First-principles data

Calculations on one impact of a neutral 25 eV Ar atom on hydroxylated monoclinic HfO2(-111), with 2.3 terminal OH and 2.3 bridging OH per nm², after 4.6 exchanges per nm² of OH for Cl (incident along the normal, on a line that passes 0.71 Å from Cl 1.5 Å above the top and 0.86 Å from Hf 0.8 Å below the top, slab at 0 K, depths below the host's highest atom, negative above it) with r2SCAN molecular dynamics (remark: one trajectory, not a mean) yield a projectile depth at 38.7 fs of -2.13 angstrom, a projectile depth at 50.7 fs of -1.79 angstrom, a projectile depth at 78.4 fs of -1.47 angstrom, a projectile depth at 107.6 fs of -1.90 angstrom, a projectile depth at 151.7 fs of -3.36 angstrom and a projectile depth at 179.3 fs of -4.35 angstrom.
Calculations on one impact of a neutral 25 eV Ar atom on β-Si3N4(0001) with 6.0 NH2 and 6.0 NH per nm² (incident along the normal, aimed at a point 0.1 Å from the highest Si atom, on a line that passes 0.52 Å from H 0.9 Å above the top and 0.98 Å from N at the top, slab at 0 K, depths below the host's highest atom, negative above it) with r2SCAN molecular dynamics (remark: one trajectory, not a mean) yield a projectile depth at 1.2 fs of -3.78 angstrom, a projectile depth at 7.1 fs of -3.13 angstrom, a projectile depth at 13 fs of -2.48 angstrom, a projectile depth at 19 fs of -1.86 angstrom, a projectile depth at 25.7 fs of -1.25 angstrom and a projectile depth at 34 fs of -0.64 angstrom.
With r2SCAN molecular dynamics, we obtain for one impact of a neutral 25 eV Ne atom on Si(100)-(2×1):Br with one Br per dimer Si atom (incident along the normal, on a line that passes 0.93 Å from Br 2.1 Å above the top and 0.70 Å from Si at the top, slab at 0 K, depths below the host's highest atom, negative above it) (remark: one trajectory, not a mean) a projectile depth at 0.8 fs of -5.37 angstrom, a projectile depth at 5 fs of -4.72 angstrom, a projectile depth at 9.3 fs of -4.07 angstrom, a projectile depth at 13.7 fs of -3.43 angstrom, a projectile depth at 16.9 fs of -3.07 angstrom and a projectile depth at 19.5 fs of -2.86 angstrom.